Simulation summary

Task: estimate the harmonic transition-state theory on RPBE//rev-vdW-DF2 result for isomerization of the cyclic adsorbate cyclo[CCCCHCHCH]* to ring-opened CCHCHCHCC* on Mo(321) (remark: the barrier may be too low, as DFT didn't follow the whole path).
Answer: log10 of the forward rate coefficient in s⁻¹ at 200 °C 7.5, log10 of the forward rate coefficient in s⁻¹ at 300 °C 8.5, log10 of the forward rate coefficient in s⁻¹ at 400 °C 9.2 and log10(k_−1/s⁻¹), reverse step, T = 300 °C 0.6

Q: What does harmonic transition-state theory on rev-vdW-DF2 give for the reaction cyclo[C(CH2CH3)CH2CH2CHCH]* → EtCpH* + H* on Ru(0001) (EtCpH: 1-ethylcyclopentadiene) (remark: this method missed its lab check on barriers)?
A: The log10 of the forward rate coefficient in s⁻¹ at 200 °C is 9.9, the log10 of the forward rate coefficient in s⁻¹ at 300 °C is 10.5, the log10 of the forward rate coefficient in s⁻¹ at 400 °C is 11.0 and the log10 of the reverse rate coefficient in s⁻¹ per surface site at 300 °C, for unit coverages of the reacting species is 5.9.

Q: What does harmonic transition-state theory on rev-vdW-DF2 give for BNB* → BN* + B* on Ir(211) (remark: this method missed its lab check on barriers)?
A: The log10 of the forward rate coefficient in s⁻¹ at 200 °C is 0.0, the log10 of the forward rate coefficient in s⁻¹ at 300 °C is 2.2, the log10 of the forward rate coefficient in s⁻¹ at 400 °C is 3.8 and the log10 of the reverse rate coefficient in s⁻¹ per surface site at 300 °C, for unit coverages of the reacting species is -2.9.

Q: What does harmonic transition-state theory on rev-vdW-DF2 give for the reaction SiHCl3* → SiHCl2* + Cl* on Si/Ti-terminated C54-TiSi2(131) (axes a < b < c) (remark: this method missed its lab check on barriers)?
A: The log10 of the forward rate coefficient in s⁻¹ at 200 °C is 11.0, the log10 of the forward rate coefficient in s⁻¹ at 300 °C is 11.3, the log10 of the forward rate coefficient in s⁻¹ at 400 °C is 11.5, the log10 of the reverse rate coefficient in s⁻¹ per surface site at 300 °C, for unit coverages of the reacting species is -7.9 and the log₁₀ of the surface reaction probability per collision from the gas phase at 300 °C is 0.0.

Q: What does harmonic transition-state theory on r2SCAN+rVV10//rev-vdW-DF2 give for the reaction BF* + H* → HF* + B* on Rh(111) (remark: the same calculation in rev-vdW-DF2 missed its lab check on barriers; the slab's lower magnetic state isn't used)?
A: The log₁₀(k1/s⁻¹), forward step, per site with θ = 1 for each adsorbed reactant, T = 200 °C is -14.1, the log₁₀(k1/s⁻¹), forward step, per site with θ = 1 for each adsorbed reactant, T = 300 °C is -9.3, the log₁₀(k1/s⁻¹), forward step, per site with θ = 1 for each adsorbed reactant, T = 400 °C is -5.9 and the log10 of the reverse rate coefficient in s⁻¹ per surface site at 300 °C, for unit coverages of the reacting species is 9.5.

Q: What does harmonic transition-state theory on r2SCAN+rVV10//rev-vdW-DF2 give for the surface reaction CH₃CH(CH₃)NC(CH₃)NC(CH₂)CH₃(ads) + O(ads) → CH₃CH(CH₂)NC(CH₃)NC(CH₂)CH₃(ads) + OH(ads) on Cu(111) (remark: the same calculation in rev-vdW-DF2 missed its lab check on barriers)?
A: The log₁₀(k1/s⁻¹), forward step, per site with θ = 1 for each adsorbed reactant, T = 200 °C is 2.3, the log₁₀(k1/s⁻¹), forward step, per site with θ = 1 for each adsorbed reactant, T = 300 °C is 4.0, the log₁₀(k1/s⁻¹), forward step, per site with θ = 1 for each adsorbed reactant, T = 400 °C is 5.2 and the log10 of the reverse rate coefficient in s⁻¹ per surface site at 300 °C, for unit coverages of the reacting species is 3.9.

Q: What does harmonic transition-state theory on r2SCAN+rVV10//rev-vdW-DF2 give for the reaction AlCpCl2* → AlCl2* + (Cp)* on Al-terminated γ-TiAl(110) (remark: the same calculation in rev-vdW-DF2 missed its lab check on barriers; the slab's lower magnetic state isn't used)?
A: The log10 of the forward rate coefficient in s⁻¹ at 200 °C is 8.5, the log10 of the forward rate coefficient in s⁻¹ at 300 °C is 9.3, the log10 of the forward rate coefficient in s⁻¹ at 400 °C is 9.8, the log10 of the reverse rate coefficient in s⁻¹ per surface site at 300 °C, for unit coverages of the reacting species is 10.0 and the log₁₀ of the surface reaction probability per collision from the gas phase at 300 °C is 0.0.

Q: What does harmonic transition-state theory on r2SCAN+rVV10//rev-vdW-DF2 give for the reaction CH3NH2* → CH3NH* + H* on Ni/Si-terminated NiSi(111) (remark: the same calculation in rev-vdW-DF2 missed its lab check on barriers)?
A: The log10 of the forward rate coefficient in s⁻¹ at 200 °C is 5.6, the log10 of the forward rate coefficient in s⁻¹ at 300 °C is 6.9, the log10 of the forward rate coefficient in s⁻¹ at 400 °C is 7.8, the log10 of the reverse rate coefficient in s⁻¹ per surface site at 300 °C, for unit coverages of the reacting species is 1.3 and the log₁₀ of the surface reaction probability per collision from the gas phase at 300 °C is 0.0.

Task: estimate the harmonic transition-state theory on r2SCAN+rVV10//rev-vdW-DF2 result for the reaction H₂* + Cl* → HCl* + H* on Al-terminated RuAl(100) (remark: the same calculation in rev-vdW-DF2 missed its lab check on barriers; probably too high; only an estimate, as no saddle converged).
Answer: log₁₀(k1/s⁻¹), forward step, per site with θ = 1 for each adsorbed reactant, T = 200 °C -5.8, log₁₀(k1/s⁻¹), forward step, per site with θ = 1 for each adsorbed reactant, T = 300 °C -2.9 and log₁₀(k1/s⁻¹), forward step, per site with θ = 1 for each adsorbed reactant, T = 400 °C -0.8

Task: estimate the harmonic transition-state theory on rev-vdW-DF2 result for the dissociation of adsorbed Ti(NH₃)Cl₂ into adsorbed Ti(NH₃)Cl and Cl on the N/Ti-terminated TiN(100) surface (remark: this method missed its lab check on barriers).
Answer: log10 of the forward rate coefficient in s⁻¹ at 200 °C 1.2, log10 of the forward rate coefficient in s⁻¹ at 300 °C 3.3 and log10 of the forward rate coefficient in s⁻¹ at 400 °C 4.7

Q: What does harmonic transition-state theory on r2SCAN+rVV10//rev-vdW-DF2 give for H atom transfer from adsorbed SiHI₃ to the Si-terminated CoSi₂(111) surface, leaving SiI₃* (remark: the same calculation in rev-vdW-DF2 missed its lab check on barriers; the saddle is mainly another motion than the bond's breaking)?
A: The log10 of the forward rate coefficient in s⁻¹ at 200 °C is 11.7, the log10 of the forward rate coefficient in s⁻¹ at 300 °C is 11.9, the log10 of the forward rate coefficient in s⁻¹ at 400 °C is 12.0, the log10 of the reverse rate coefficient in s⁻¹ per surface site at 300 °C, for unit coverages of the reacting species is -1.0 and the log₁₀ of the surface reaction probability per collision from the gas phase at 300 °C is -0.3.

Q: What does harmonic transition-state theory on rev-vdW-DF2 give for CH₃CC(ads) → CH₂CC(ads) + H(ads) on Si-terminated tetragonal MoSi₂(112) (remark: this method missed its lab check on barriers; the surface itself rearranges)?
A: The log10 of the forward rate coefficient in s⁻¹ at 200 °C is -4.1, the log10 of the forward rate coefficient in s⁻¹ at 300 °C is -1.1, the log10 of the forward rate coefficient in s⁻¹ at 400 °C is 1.0 and the log10 of the reverse rate coefficient in s⁻¹ per surface site at 300 °C, for unit coverages of the reacting species is 1.8.

Q: What does harmonic transition-state theory on rev-vdW-DF2 give for the reaction Ni(acac)* → Ni* + acac* on Al/Ni-terminated NiAl(110) precovered with 12.8 Al per nm² (0.94 nm² cell, acac: acetylacetonate) (remark: this method missed its lab check on clean surfaces' barriers; an adsorbed state may be short-lived)?
A: The log10 of the forward rate coefficient in s⁻¹ at 200 °C is 11.9, the log10 of the forward rate coefficient in s⁻¹ at 300 °C is 12.1 and the log10 of the forward rate coefficient in s⁻¹ at 400 °C is 12.2.

Q: What does harmonic transition-state theory on RPBE//rev-vdW-DF2 give for the elementary step Al(C₂H₅)Br₂* → AlBr₂* + C₂H₅* on Al₃Sc(111) with mixed Al/Sc termination?
A: The log10 of the forward rate coefficient in s⁻¹ at 200 °C is 1.1, the log10 of the forward rate coefficient in s⁻¹ at 300 °C is 2.9, the log10 of the forward rate coefficient in s⁻¹ at 400 °C is 4.3, the log10 of the reverse rate coefficient in s⁻¹ per surface site at 300 °C, for unit coverages of the reacting species is 6.5 and the log₁₀ of the surface reaction probability per collision from the gas phase at 300 °C is -7.0.

Task: estimate the harmonic transition-state theory on optB88-vdW//rev-vdW-DF2 result for the surface reaction CpAl(CH₃CH(CH₂)CH₃)2(ads) → Al(CH₃CH(CH₂)CH₃)2(ads) + Cp(ads) on Al/Co-terminated CoAl(110) (remark: the same calculation in rev-vdW-DF2 missed its lab check on barriers; the barrier may be too low, as DFT didn't follow the whole path).
Answer: log10 of the forward rate coefficient in s⁻¹ at 200 °C 7.8, log10 of the forward rate coefficient in s⁻¹ at 300 °C 8.9, log10 of the forward rate coefficient in s⁻¹ at 400 °C 9.6, log10 of the reverse rate coefficient in s⁻¹ per surface site at 300 °C, for unit coverages of the reacting species 6.6 and log₁₀ of the surface reaction probability per collision from the gas phase at 300 °C 0.0

Q: What does harmonic transition-state theory on r2SCAN+rVV10//rev-vdW-DF2 give for the reaction RuCl(CO)2* → Ru(CO)2* + Cl* on Ru/Si-terminated CsCl-type RuSi(110) (remark: the same calculation in rev-vdW-DF2 missed its lab check on barriers; the saddle is mainly another motion than the bond's breaking)?
A: The log10 of the forward rate coefficient in s⁻¹ at 200 °C is 9.0, the log10 of the forward rate coefficient in s⁻¹ at 300 °C is 9.7, the log10 of the forward rate coefficient in s⁻¹ at 400 °C is 10.2 and the log10 of the reverse rate coefficient in s⁻¹ per surface site at 300 °C, for unit coverages of the reacting species is 12.0.